DFT-HSE06 predicts that CdHg<sub>5</sub>SSe<sub>5</sub> [P3m1] has an average volume per atom of 28.9 Å³ per atom.